## Ag3Au12Zn [P4/mmm]
DFT-r2SCAN results
bare intraband plasma frequency ħω_p: 7.56 eV
unscreened plasma energy (minimum over polarisation directions): 7.45 eV
−ε1/ε2 at 633 nm: 4.8
opaque-surface solar absorptance α_sol: 19 %
visible light transmittance of a 10 nm film: 60 %
energy width ΔE of the hyperbolic window: 0.00 eV

## SrAu10Bi [Pmmm, no. 47]
DFT-r2SCAN results
bare intraband plasma frequency ħω_p: 4.24 eV
unscreened plasma energy (minimum over polarisation directions): 3.63 eV
−ε1/ε2 at 633 nm: 0.59
opaque-surface solar absorptance α_sol: 36 %
visible light transmittance of a 10 nm film: 33 %
energy width ΔE of the hyperbolic window: 0.00 eV

## Rh4Ga3Si [I4/mmm, no. 139]
DFT-r2SCAN results
bare intraband plasma frequency ħω_p: 5.90 eV
unscreened plasma energy (minimum over polarisation directions): 5.06 eV
lowest-energy plasmon: 19.95 eV
opaque-surface solar absorptance α_sol: 43 %
visible light transmittance of a 10 nm film: 30 %
energy width ΔE of the hyperbolic window: 0.00 eV

## CaYTeSe [R3m, no. 160]
r²SCAN+rVV10 results
bare intraband plasma frequency ħω_p: 3.89 eV
unscreened plasma energy (minimum over polarisation directions): 3.14 eV
lowest-energy plasmon: 1.78 eV
width Δ(ħω) of the transparency band above the plasmon: 0.00 eV
opaque-surface solar absorptance α_sol: 61 %
visible light transmittance of a 10 nm film: 82 %

## Mg4AuBi [Pmc21]
DFT-r2SCAN results
bare intraband plasma frequency ħω_p: 3.73 eV
unscreened plasma energy (minimum over polarisation directions): 2.74 eV
lowest-energy plasmon: 12.11 eV
−ε1/ε2 at 633 nm: 0.01
opaque-surface solar absorptance α_sol: 38 %
visible light transmittance of a 10 nm film: 15 %

## Nb2S [C2/m, no. 12]
DFT-r2SCAN results
bare intraband plasma frequency ħω_p: 2.65 eV
unscreened plasma energy (minimum over polarisation directions): 2.45 eV
lowest-energy plasmon: 22.18 eV
opaque-surface solar absorptance α_sol: 42 %
visible light transmittance of a 10 nm film: 22 %
energy width ΔE of the hyperbolic window: 0.00 eV

## YRh2Si [P6_3/mmc, no. 194]
DFT-r2SCAN results
bare intraband plasma frequency ħω_p: 3.23 eV
unscreened plasma energy (minimum over polarisation directions): 1.82 eV
lowest-energy plasmon: 18.47 eV
−ε1/ε2 at 633 nm: 0.17
opaque-surface solar absorptance α_sol: 38 %
visible light transmittance of a 10 nm film: 23 %

## RhPd2AgIn4 [R-3m, no. 166]
DFT-r2SCAN results
bare intraband plasma frequency ħω_p: 6.47 eV
unscreened plasma energy (minimum over polarisation directions): 5.65 eV
lowest-energy plasmon: 11.35 eV
−ε1/ε2 at 633 nm: 0.41
opaque-surface solar absorptance α_sol: 36 %
visible light transmittance of a 10 nm film: 38 %